{"compound": "wolframite-type ScNbO4", "space_group": "P2/c", "system": "Hf substituting for Sc, 1 in 4", "method": "LDA", "remark": "doubtful: it includes the strain energy of another functional's geometry", "substitution energy E_sub [eV]": 0.76}
{"compound": "MgCu2-type BaPt₂", "system": "Fe incorporated on the Pt sublattice (Fe_Pt), 1-in-16 replacement", "method": "PET-OMat-S (machine-learned potential)", "substitution energy E_sub [eV]": 1.80}